DFT results

* CaHf<sub>2</sub>O<sub>6</sub>Sr (I-42m, #121): PBE formation energy -3.38 eV/atom
* Li2CdSiTe4 (I-4), +2.25% shear strain between [100] and [001]: PBEsol hole mass (harmonic mean over directions) 0.417 m_e